Computed values

crystal & symmetry & case & functional & first-shell S bond distance (max.) [Å] & (001) out-of-plane strain [%] \\
\hline
HfS2Br2 & C2/m & +4.5% biaxial strain in the (001) plane & HSE06+D3 & 2.049 & -1.798 \\